Computed values

r2SCAN meta-GGA run on interstitial Fe atom in fluorinated silicate glass (SiOF) containing 7% F, q = 0, average of the lowest-energy sites of the cells (remark: not checked against measurements; the glass is a bond-switching model) finished: solution energy (against bulk Fe) = 3.51 eV, solution energy (against a free Fe atom) = -1.12 eV
r2SCAN meta-GGA run on α-quartz GeO₂ (P3₁21), P-for-O substitution (P_O) finished: distance from the P atom to its nearest neighbour, O (charge +7) = 1.52 Å, displacement of the P atom from the lattice site (charge +7) = 2.69 Å, displacement of the P atom from the lattice site (charge +3) = 1.96 Å
r2SCAN meta-GGA run on 4H-SiC (P6₃mc), Mg–vacancy defect pair (Mg_Si–V_C), 4H polytype, charge -2, Cs symmetry, local vibrational mode: the 3rd highest of 3, mostly of atoms other than the defect's Mg, in a phonon gap (remark: its lab check passed, but had no case like this) finished: harmonic wavenumber = 675 cm-1, harmonic wavenumber (²⁶Mg in place of ²⁴Mg at the defect's Mg) = 674 cm-1, harmonic wavenumber (¹³C in place of ¹²C at a C 2.16 Å from the defect's Mg) = 664 cm-1
r2SCAN+rVV10 run on borophosphosilicate glass with three B and two P to 14 Si (modelled as Si28B6P4O75), reaction Si-O + H2S → Si-SH + H-O of one molecule with one Si-O bond, at one 1.66 Å bond picked for a low transition state, with the attacked Si bonded to 4 O, and the leaving O to 1 P and 1 Si at an angle of 123° to the bond, in the product (remark: the glass is a bond-switching model; other bonds change too) finished: Bader charge of the attacked Si = 3.12 e, Bader charge of the leaving O = -1.45 e, Bader charge of the molecule's S = -0.70 e, Bader charge of the transferred H = 0.68 e
rev-vdW-DF2 run on otherwise H-passivated Si(001)-(2×1) surface, band of the Si-Cl stretch of Cl bonded to Si (one mode per cell) at the reacting site before the step Cl* + H* → HCl(g) (with both atoms from the first of two neighbouring top atoms that aren't dimerised (SiH-Cl and SiH-H); each site atom also has an outer H), cell area 2.4 nm² finished: harmonic wavenumber = 510 cm-1
LAK on r2SCAN geometries run on amorphous oxide with a metal composition of In:Ga:Zn = 2:3:1, O atom (bonded to 1 In, 1 Ga and 1 Zn; 2.82 Å from the defect) at an O vacancy (charge 0; the missing O was bonded to 2 In and 1 Ga; nearest metals Ga at 1.5 Å, In at 1.7 Å, In at 2.5 Å, Ga at 2.8 Å and Zn at 3.1 Å) (remark: such values missed their lab check; a learned potential made the glass) finished: quadrupole coupling C_Q of ¹⁷O = 5.41 MHz
ωB97M(2) with measured sublimation enthalpies run on reaction Ir(hfac)(CO)2(g) + 1/2 N2H4(g) → Ir(s) + 2 CF3CHO(g) + HCN(g) + 2 CO(g), hfac: hexafluoroacetylacetonate (remark: the same calculation in ωB97M-V missed its lab check) finished: reaction enthalpy at 298 K = 2.68 eV
LDA on r2SCAN+rVV10 geometries run on a free-standing (001) film of 6 cation layers cut from antipolar orthorhombic (Pbca) ZrO2, indexed on a 10.1 × 5.3 × 5.1 Å cell, bare, doped with 2 Gd for Zr and 1 O vacancy per 53 Å² cell, dopants in the second cation layer (remark: not checked against measurements) finished: solution energy (taking up bixbyite Gd2O3 and giving off monoclinic ZrO2) = -0.439 eV per Gd, change on doping in the vacuum-level step (face near the dopants minus far face) = 1.03 eV
r2SCAN+rVV10 run on pristine (0001) facet of β-phase Si₃N₄, Si atom (bonded to 4 F, and to N of the surface) of intact adsorbed SiF4, adsorbate coverage of 0.67 per nm² (remark: the surface is metastable, as it has a lower form; partly dissociated, with a bond stretched by over 18%; at best metastable, as a reacted form is lower) finished: shortest bond length Si-F = 1.56 Å, longest bond length Si-F = 1.87 Å, bond length Si-N (to the surface) = 1.82 Å, height above the adsorbate-free surface's top heavy atom = 1.7 Å
optB86b-vdW on r2SCAN geometries run on TiSi₂ (Cmcm), Pt interstitial (Ptᵢ) (remark: not checked against measurements) finished: solution energy (against bulk Pt) = 1.32 eV
HSE06-D3(BJ)//r2SCAN+rVV10 run on amorphous SiO2 with 2.1 OSiMe3 and 2.1 OH per nm², etch step (*O)3Si(OSi(CH3)3) + HF(g) + H2O(g) → (*O)2SiF(OSi(CH3)3) + *OH + H2O(g) (HF breaking the Si-O back bond, with H2O as the proton's relay), at the Si that starts bonded to O at 1.59, O at 1.61, O at 1.65 and O at 1.65 Å, whose 1.61 Å bond breaks, 1.45 nm² cell (remark: r2SCAN+rVV10 missed its lab check on barriers; one patch of a glass that a learned potential made; one site of one small amorphous model; the saddle covers only part of the step) finished: activation barrier (from the adsorbed state) = 1.09 eV, transition-state energy (relative to the separated reactants) = 0.03 eV, reverse barrier (from the adsorbed products) = 0.54 eV
r2SCAN meta-GGA run on amorphous gallium zinc oxide with an atomic Ga:Zn ratio of 1:1, O atom (bonded to 1 Ga and 3 Zn; 3.03 Å from the defect) at an O vacancy holding two H (charge +2; as one H on metal and a hydroxyl; the missing O was bonded to 2 Ga and 1 Zn; nearest metals Ga at 1.9 Å, Ga at 1.9 Å, Ga at 3.5 Å, Zn at 3.8 Å and Ga at 3.8 Å) (remark: not checked against measurements; a learned potential made the glass; includes a lasting rearrangement of the glass; without the cell's charged background, about 0.2 eV higher per unit of positive charge; with the core hole its sign may differ) finished: initial-state O 1s binding-energy shift (relative to its element's mean in the defect-free film) = 0.73 eV, initial-state O 1s binding-energy shift (relative to the same atom without the defect) = 0.18 eV
DD-PBE0 + transition-state theory with r2SCAN prefactors run on interstitial H₂ molecule in a-GaZnO with Ga:Zn = 5:1, mean over sites beside voids (remark: a learned potential made the glass; not checked against measurements) finished: log10 of the lowest-barrier hop's rate per second (charge 0, from H2 to one H on metal and a hydroxyl, at 100 °C) = 0.2
r2SCAN+rVV10 on rev-vdW-DF2 geometries run on bare Rh(111), ordered monolayer of the phosphonic acid C12H11O3P (R-PO(OH)2 → RPO3H* + ½ H2, R = biphenyl-4-yl) (remark: not checked against measurements; a small difference, which magnifies errors) finished: reaction energy per added molecule (on going from 3.22 to 4.02 per nm², negative if favourable) = -3.6 eV, reaction energy per added molecule (on going from 4.02 to 4.60 per nm², negative if favourable) = -1.2 eV
r2SCAN on r2SCAN+rVV10 geometries run on clean (-111) face of ZrO₂ in the monoclinic phase, C atom (in C12H10Co2O6; bonded to O and Co; one of 5 alike) of reacted dicobalt hexacarbonyl tert-butylacetylene (rearranged), adsorbate coverage of 0.75 per nm² (remark: other products may be lower) finished: Bader charge of C (ground state) = 1.00 e, range of the initial-state C 1s shifts over the like atoms (highest less lowest) = 0.28 eV
r2SCAN+rVV10 run on free-standing (101) slab of tetragonal (P42/nmc) Hf₀.₅Zr₀.₅O₂ with 5 cation layers, 4 peroxo-type O adatom(s) per 45 Å² surface cell on each side, layer-by-layer Hf/Zr ordering, indices of the 3.6 × 3.6 × 5.2 Å bulk cell (remark: not checked against measurements; it may have no barrier to the lower form; only metastable) finished: surface stress along the cell's 7.16 Å edge (positive if tensile) = -2.77 N/m, surface stress perpendicular to the cell's 7.16 Å edge (positive if tensile) = 0.17 N/m, magnitude of the shear surface stress along the cell's 7.16 Å edge = 0.18 N/m